DFT-r2SCAN predicts that an H atom (neighbours In at 1.93 Å (which has 5 O), In at 2.05 Å (4 O); nearest O at 2.56 and 2.58 Å) at an O vacancy with one H 2.2 Å away (charge 0; as H on metal; the missing O was bonded to 2 In and 1 Ga; the metals nearest to the vacant site are Ga at 1.7 Å, In at 2.0 Å, In at 2.4 Å, Ga at 3.4 Å and Zn at 3.5 Å) in amorphous In-Ga-Zn-O (In:Ga:Zn = 3:1:2) (remark: not checked against measurements; a learned potential made the glass; this form is never the stable one in HSE06) has a ¹H a_iso of 125 MHz, a weakest principal hyperfine coupling to the hydrogen-1 nucleus of 120 MHz, an A_mid(¹H) (hyperfine principal value of intermediate magnitude) of 121 MHz and a ¹H hyperfine coupling tensor principal component (largest in magnitude) of 132 MHz.
DFT-r2SCAN predicts that an H that isn't a hydroxyl's at an O vacancy holding one H (charge 0; with one electron trapped on metals) in amorphous indium-gallium oxide (1:5 In:Ga) (remark: not checked against measurements; a learned potential made the glass; such forms are almost never the stable ones; some sites may ionize in a larger cell; some sites aren't minima in HSE06; some sites have a separate and much higher structure than the next lower charge's) has a mean ¹H Fermi contact hyperfine coupling across 25 sites of 48 MHz, a lowest isotropic hyperfine constant of ¹H across 25 sites of 3.0 MHz, a max. a_iso(¹H) over 25 sites of 285 MHz, a 1σ(A_iso) for ¹H over 25 sites of 66 MHz, a ¹H isotropic hfc, mean over 6 sites where it bonds to 1 Ga of 46 MHz and a ¹H isotropic hfc, mean over 9 sites where it bonds to 2 Ga of 29 MHz.
DFT-r2SCAN predicts that an H atom (no metal; nearest O at 2.75 and 2.83 Å; H at 0.746 Å) at an O vacancy with two H 2.3 and 2.4 Å away (charge +1; as H2; the missing O was bonded to 3 Ga; the metals nearest to the vacant site are Ga at 1.7 Å, Ga at 2.6 Å, Ga at 2.8 Å, Ga at 2.9 Å and Ga at 3.4 Å) in amorphous Ga-Zn oxide (Ga:Zn = 5:1) (remark: not checked against measurements; a learned potential made the glass; this form is never the stable one in HSE06) has a ¹H a_iso of 3.3 MHz, a weakest principal hyperfine coupling to the hydrogen-1 nucleus of 0.4 MHz, an A_mid(¹H) (hyperfine principal value of intermediate magnitude) of 1.6 MHz and a ¹H hyperfine coupling tensor principal component (largest in magnitude) of 7.8 MHz.
DFT-r2SCAN predicts that an H atom (no metal; nearest O at 2.59 and 3.43 Å; H at 0.747 Å) at an O vacancy with two H 3.0 Å away (charge +1; as H2; the missing O was bonded to 1 Ga and 2 Zn; the metals nearest to the vacant site are Ga at 1.8 Å, Zn at 2.6 Å, Zn at 2.8 Å, In at 3.1 Å and Ga at 3.7 Å) in a-InGaZnO4 (low density, 4.75 g/cc) (remark: not checked against measurements; a learned potential made the glass; the structure isn't a minimum in HSE06; this form is never the stable one in HSE06) has a ¹H a_iso of 3.7 MHz, a weakest principal hyperfine coupling to the hydrogen-1 nucleus of 2.3 MHz, an A_mid(¹H) (hyperfine principal value of intermediate magnitude) of 2.8 MHz and a ¹H hyperfine coupling tensor principal component (largest in magnitude) of 6.0 MHz.
LAK on r2SCAN geometries gives an H atom (neighbours Zn at 1.80 Å (which has 3 O), In at 1.87 Å (5 O), In at 2.38 Å (4 O); nearest O at 2.63 and 2.75 Å) at an O vacancy holding one H (charge 0; as H on metal; the missing O was bonded to 3 In and 1 Zn; nearest metals Zn at 1.9 Å, In at 2.0 Å, In at 2.3 Å, In at 2.6 Å and Zn at 3.7 Å) in amorphous In-Ga-Zn-O (In:Ga:Zn = 1:1:2) (remark: not checked against measurements; a learned potential made the glass; it may ionize in a larger cell; this form is never the stable one in HSE06) a ¹H a_iso of 57.1 MHz, a weakest principal hyperfine coupling to the hydrogen-1 nucleus of 48.9 MHz, an A_mid(¹H) (hyperfine principal value of intermediate magnitude) of 50.0 MHz and a ¹H hyperfine coupling tensor principal component (largest in magnitude) of 72.5 MHz.
DFT-r2SCAN gives an H atom (neighbours Zn at 1.64 Å (which has 2 O), Zn at 2.25 Å (4 O); nearest O at 2.83 and 2.85 Å) at an O vacancy holding one H (charge 0; as H on metal; the missing O was bonded to 4 Zn; nearest metals Zn at 1.9 Å, Zn at 2.0 Å, Zn at 2.1 Å, Zn at 2.4 Å and Zn at 3.6 Å) in amorphous Ga-Zn oxide (Ga:Zn = 1:5) (remark: not checked against measurements; a learned potential made the glass; this form is never the stable one in HSE06) a ¹H a_iso of 82.8 MHz, a weakest principal hyperfine coupling to the hydrogen-1 nucleus of 80.5 MHz, an A_mid(¹H) (hyperfine principal value of intermediate magnitude) of 81.3 MHz and a ¹H hyperfine coupling tensor principal component (largest in magnitude) of 86.5 MHz.
LAK on r2SCAN geometries predicts that an H atom (neighbours Ga at 1.56 Å (which has 3 O); nearest O at 2.81 and 2.85 Å) at an O vacancy holding one H (charge 0; as H on metal; the missing O was bonded to 2 In and 1 Ga; nearest metals In at 2.1 Å, Ga at 2.2 Å, In at 2.4 Å, Zn at 3.8 Å and In at 3.9 Å) in amorphous In-Ga-Zn-O (In:Ga:Zn = 10:1:1) (remark: not checked against measurements; a learned potential made the glass; it may ionize in a larger cell; this form is never the stable one in HSE06) has a ¹H a_iso of 59.5 MHz, a weakest principal hyperfine coupling to the hydrogen-1 nucleus of 55.9 MHz, an A_mid(¹H) (hyperfine principal value of intermediate magnitude) of 57.2 MHz and a ¹H hyperfine coupling tensor principal component (largest in magnitude) of 65.3 MHz.
HSE06 on r2SCAN geometries predicts that an H atom (neighbours Ga at 1.60 Å (which has 3 O), Ga at 2.05 Å (4 O); nearest O at 2.52 and 2.68 Å) at an O vacancy holding one H (charge 0; as H on metal; the missing O was bonded to 2 In and 2 Ga; nearest metals Ga at 1.9 Å, Ga at 2.1 Å, In at 2.2 Å, In at 2.6 Å and Ga at 3.4 Å) in amorphous indium-gallium oxide (2:1 In:Ga) (remark: not checked against measurements; a learned potential made the glass; the structure isn't a minimum in HSE06; it may ionize in a larger cell; this form is never the stable one in HSE06) has a ¹H a_iso of 28.6 MHz, a weakest principal hyperfine coupling to the hydrogen-1 nucleus of 21.1 MHz, an A_mid(¹H) (hyperfine principal value of intermediate magnitude) of 22.0 MHz and a ¹H hyperfine coupling tensor principal component (largest in magnitude) of 42.6 MHz.
DFT-r2SCAN gives an H that isn't a hydroxyl's at an O vacancy holding one H (charge 0; with one electron trapped on metals) in amorphous In-Ga-Zn oxide (In:Ga:Zn = 1:3:2) (remark: not checked against measurements; a learned potential made the glass; such forms are almost never the stable ones; some sites may ionize in a larger cell; some sites have a separate and much higher structure than the next lower charge's) a ⟨A_iso⟩ for ¹H over the 7 sites bonded to 1 Ga plus 1 Zn of 74 MHz and a ⟨A_iso⟩ for ¹H over the 3 sites bonded to 1 In plus 1 Ga of 108 MHz.
HSE06 on r2SCAN geometries gives an H atom (neighbours Ga at 1.63 Å (which has 4 O), Ga at 2.00 Å (5 O); nearest O at 2.41 and 2.53 Å) at an O vacancy with one H 4.0 Å away (charge 0; as H on metal; the missing O was bonded to 2 In and 2 Ga; the metals nearest to the vacant site are In at 1.7 Å, Zn at 1.8 Å, Ga at 2.2 Å, Ga at 3.2 Å and Ga at 3.6 Å) in amorphous In-Ga-Zn-O (In:Ga:Zn = 2:3:1) (remark: not checked against measurements; a learned potential made the glass; it may ionize in a larger cell; this form is never the stable one in HSE06) a ¹H a_iso of 25.3 MHz, a weakest principal hyperfine coupling to the hydrogen-1 nucleus of 24.2 MHz, an A_mid(¹H) (hyperfine principal value of intermediate magnitude) of 24.6 MHz and a ¹H hyperfine coupling tensor principal component (largest in magnitude) of 27.2 MHz.